First-principles data

The Ag_Si defect in diamond cubic Si (defect charge of +1) was studied in HSE06 hybrid DFT (remark: rough, as its electronic state depends on the k-points; rough, as an atom is too loosely held to be harmonic; the force constants are rough), where its radial force constant kr between Ag and each of its 4 nearest Si neighbours equals 3.9 eV/Å².